DFT results

With optPBE-vdW, we obtain for TiZnAl (P-6m2) (on the lattice of TiZnGa) a resistivity–mean free path product in the basal plane of 38.99 10⁻¹⁶ Ω m² and a ρ0 × λ (∥ c) of 8.897 10⁻¹⁶ Ω m².
With r2SCAN meta-GGA, we obtain for InNiAu₂ (#119) a resistivity–mean free path product in the basal plane of 11.57 10⁻¹⁶ Ω m² and a ρ0 × λ (∥ c) of 7.737 10⁻¹⁶ Ω m².
Calculations on WMoHfC₂ (#160) with DFT (PBEsol) yield a resistivity–mean free path product in the basal plane of 9.352 10⁻¹⁶ Ω m², a ρ0 × λ (∥ c) of 8.825 10⁻¹⁶ Ω m², a Poisson's ratio (Hill) of 0.297, a longitudinal sound velocity vl (polycrystalline) of 5.557 km s⁻¹, a shear sound speed (polycrystalline) of 2.988 km s⁻¹ and a θD from the mean sound velocity of 429.1 K.
With r2SCAN+rVV10, we obtain for VRuGa (I4mm) a resistivity–mean free path product in the basal plane of 15.32 10⁻¹⁶ Ω m² and a ρ0 × λ (∥ c) of 20.92 10⁻¹⁶ Ω m².
Calculations on VYN₂ (#166) with DFT-LDA yield a resistivity–mean free path product in the basal plane of 12.51 10⁻¹⁶ Ω m² and a ρ0 × λ (∥ c) of 16.34 10⁻¹⁶ Ω m².
With r2SCAN meta-GGA, we obtain for Cu₂AgAu (#139) a resistivity–mean free path product in the basal plane of 8.311 10⁻¹⁶ Ω m² and a ρ0 × λ (∥ c) of 8.243 10⁻¹⁶ Ω m².
With DFT (PBEsol), we obtain for PdTaGe (#186) a resistivity–mean free path product in the basal plane of 25.05 10⁻¹⁶ Ω m², a ρ0 × λ (∥ c) of 12.55 10⁻¹⁶ Ω m², a Poisson's ratio (Hill) of 0.366, a longitudinal sound velocity vl (polycrystalline) of 4.487 km s⁻¹, a shear sound speed (polycrystalline) of 2.061 km s⁻¹ and a θD from the mean sound velocity of 276.7 K.
Calculations on ZnCuHf (#187) with DFT (PBEsol) yield a resistivity–mean free path product in the basal plane of 14.11 10⁻¹⁶ Ω m² and a ρ0 × λ (∥ c) of 5.130 10⁻¹⁶ Ω m².
With DFT (PBEsol), we obtain for ZnNi2AuN (P4/mmm) (on the lattice of MgNi2AuN) a resistivity–mean free path product in the basal plane of 13.82 10⁻¹⁶ Ω m² and a ρ0 × λ (∥ c) of 10.38 10⁻¹⁶ Ω m².
Calculations on PdCoSi₄ (#166) with DFT (PBEsol) yield a resistivity–mean free path product in the basal plane of 15.97 10⁻¹⁶ Ω m², a ρ0 × λ (∥ c) of 22.29 10⁻¹⁶ Ω m², a Poisson's ratio (Hill) of 0.360, a longitudinal sound velocity vl (polycrystalline) of 6.522 km s⁻¹, a shear sound speed (polycrystalline) of 3.051 km s⁻¹ and a θD from the mean sound velocity of 424.4 K.
With DFT (PBEsol), we obtain for Au2Cu (I4/mmm) a resistivity–mean free path product in the basal plane of 8.476 10⁻¹⁶ Ω m² and a ρ0 × λ (∥ c) of 8.935 10⁻¹⁶ Ω m².
With DFT (PBEsol), we obtain for AlNiGe (#129) a resistivity–mean free path product in the basal plane of 10.45 10⁻¹⁶ Ω m², a ρ0 × λ (∥ c) of 17.97 10⁻¹⁶ Ω m², a Poisson's ratio (Hill) of 0.294, a longitudinal sound velocity vl (polycrystalline) of 5.826 km s⁻¹, a shear sound speed (polycrystalline) of 3.147 km s⁻¹ and a θD from the mean sound velocity of 432.0 K.
Calculations on PtAs (#164) with DFT (PBEsol) yield a resistivity–mean free path product in the basal plane of 9.409 10⁻¹⁶ Ω m² and a ρ0 × λ (∥ c) of 15.21 10⁻¹⁶ Ω m².
Calculations on hcp Zn (P63/mmc) (started as hcp) with DFT-LDA yield a resistivity–mean free path product in the basal plane of 10.08 10⁻¹⁶ Ω m² and a ρ0 × λ (∥ c) of 7.697 10⁻¹⁶ Ω m².
Calculations on InPd₂Ti (#123) with DFT (PBEsol) yield a resistivity–mean free path product in the basal plane of 13.25 10⁻¹⁶ Ω m² and a ρ0 × λ (∥ c) of 29.27 10⁻¹⁶ Ω m².
Calculations on Al₂VZr (#139) with r2SCAN meta-GGA yield a resistivity–mean free path product in the basal plane of 13.37 10⁻¹⁶ Ω m² and a ρ0 × λ (∥ c) of 15.31 10⁻¹⁶ Ω m².
Calculations on InTa₃ (#123) (+0.8% uniaxial strain along [001]) with r2SCAN meta-GGA yield a resistivity–mean free path product in the basal plane of 13.52 10⁻¹⁶ Ω m², a ρ0 × λ (∥ c) of 29.12 10⁻¹⁶ Ω m², a strain energy of 0.515 meV per atom and a stress along the uniaxial loading direction (positive for tension) of 1.171 GPa.
Calculations on GaAu₂Zr (#139) with r2SCAN meta-GGA yield a resistivity–mean free path product in the basal plane of 14.55 10⁻¹⁶ Ω m² and a ρ0 × λ (∥ c) of 8.891 10⁻¹⁶ Ω m².
With r2SCAN meta-GGA, we obtain for PdAg (#156) a resistivity–mean free path product in the basal plane of 7.803 10⁻¹⁶ Ω m² and a ρ0 × λ (∥ c) of 16.52 10⁻¹⁶ Ω m².
Calculations on Ga₂ZnPdY (#119) with DFT (PBEsol) yield a resistivity–mean free path product in the basal plane of 11.78 10⁻¹⁶ Ω m², a ρ0 × λ (∥ c) of 9.578 10⁻¹⁶ Ω m², a Poisson's ratio (Hill) of 0.361, a longitudinal sound velocity vl (polycrystalline) of 4.420 km s⁻¹, a shear sound speed (polycrystalline) of 2.062 km s⁻¹ and a θD from the mean sound velocity of 265.3 K.
Calculations on Li₂Sr (#191) with DFT (PBEsol) yield a resistivity–mean free path product in the basal plane of 15.12 10⁻¹⁶ Ω m² and a ρ0 × λ (∥ c) of 24.00 10⁻¹⁶ Ω m².
Calculations on CdB (#166) with r2SCAN+rVV10 yield a resistivity–mean free path product in the basal plane of 8.726 10⁻¹⁶ Ω m² and a ρ0 × λ (∥ c) of 10.68 10⁻¹⁶ Ω m².
With r2SCAN meta-GGA, we obtain for CuHf₃ (#123) (on the lattice of Hf3Pd) a resistivity–mean free path product in the basal plane of 12.85 10⁻¹⁶ Ω m² and a ρ0 × λ (∥ c) of 29.28 10⁻¹⁶ Ω m².
With DFT-LDA, we obtain for NbTaHf (#107) a resistivity–mean free path product in the basal plane of 5.372 10⁻¹⁶ Ω m² and a ρ0 × λ (∥ c) of 8.314 10⁻¹⁶ Ω m².
Calculations on SnTi₂N (#160) with r2SCAN meta-GGA yield a resistivity–mean free path product in the basal plane of 9.613 10⁻¹⁶ Ω m².
With r2SCAN meta-GGA, we obtain for ZnAg₂La (#166) (on the lattice of SrAg2Zn) a resistivity–mean free path product in the basal plane of 9.713 10⁻¹⁶ Ω m² and a ρ0 × λ (∥ c) of 19.16 10⁻¹⁶ Ω m².
With DFT (PBEsol), we obtain for RhNb₂ (#140) a resistivity–mean free path product in the basal plane of 14.45 10⁻¹⁶ Ω m², a ρ0 × λ (∥ c) of 14.60 10⁻¹⁶ Ω m², a Poisson's ratio (Hill) of 0.361, a longitudinal sound velocity vl (polycrystalline) of 5.678 km s⁻¹, a shear sound speed (polycrystalline) of 2.645 km s⁻¹ and a θD from the mean sound velocity of 346.7 K.
With DFT (PBEsol), we obtain for ScZnSe₂ (#123) (on the lattice of MgScSe2) a resistivity–mean free path product in the basal plane of 12.95 10⁻¹⁶ Ω m² and a ρ0 × λ (∥ c) of 16.63 10⁻¹⁶ Ω m².
With DFT (PBEsol), we obtain for Al₃Ni₂La (#191) a resistivity–mean free path product in the basal plane of 10.79 10⁻¹⁶ Ω m², a ρ0 × λ (∥ c) of 12.12 10⁻¹⁶ Ω m², a Poisson's ratio (Hill) of 0.262, a longitudinal sound velocity vl (polycrystalline) of 5.890 km s⁻¹, a shear sound speed (polycrystalline) of 3.346 km s⁻¹ and a θD from the mean sound velocity of 434.9 K.
Calculations on Pt2Ge (I4/mmm) with DFT (PBEsol) yield a resistivity–mean free path product in the basal plane of 16.38 10⁻¹⁶ Ω m² and a ρ0 × λ (∥ c) of 6.740 10⁻¹⁶ Ω m².
Calculations on AgZnZr (#129) with DFT (PBEsol) yield a resistivity–mean free path product in the basal plane of 10.68 10⁻¹⁶ Ω m², a ρ0 × λ (∥ c) of 13.51 10⁻¹⁶ Ω m², a Poisson's ratio (Hill) of 0.348, a longitudinal sound velocity vl (polycrystalline) of 4.375 km s⁻¹, a shear sound speed (polycrystalline) of 2.112 km s⁻¹ and a θD from the mean sound velocity of 271.8 K.
Calculations on SnTa₂Mg (#123) with r2SCAN meta-GGA yield a resistivity–mean free path product in the basal plane of 20.47 10⁻¹⁶ Ω m² and a ρ0 × λ (∥ c) of 12.75 10⁻¹⁶ Ω m².